First-principles data

Calculations on Ni2GeSi (001) [P21/m] (11.5 Å film) with DFT-r2SCAN yield an electronic density of states at the Fermi level N(E_F) of 0.389 states/eV per atom.

With DFT-PBEsol, we obtain for titanium disilicide (010) [Immm] (15.4 Å film) an electronic density of states at the Fermi level N(E_F) of 0.571 states/eV per atom.

With DFT-PBE, we obtain for PtRu2GaAl2 (100) [Cmmm] (8.5 Å film) an electronic density of states at the Fermi level N(E_F) of 0.547 states/eV per atom.

With DFT-r2SCAN, we obtain for delta′-dititanium nitride (110) [I41/amd] (10.2 Å film) an electronic density of states at the Fermi level N(E_F) of 0.669 states/eV per atom.

Calculations on a two-dimensional (2D) nanosheet of TiSnS2Se2 [Pm] (1 layer) with r2SCAN+D3(BJ)-ATM yield an electronic density of states at the Fermi level N(E_F) of 0.215 states/eV per atom.

Calculations on InGaSbAs [R3m] with RPBE yield an electronic density of states at the Fermi level N(E_F) of 0.097 states/eV per atom.

Calculations on HfTiGe2 [P21/m] with r2SCAN+SOC yield an electronic density of states at the Fermi level N(E_F) of 0.174 states/eV per atom.

Calculations on the (111) surface of Ti3Ag [Pm-3m] (11.7 Å film) with DFT (LDA) yield an electronic density of states at the Fermi level N(E_F) of 1.970 states/eV per atom.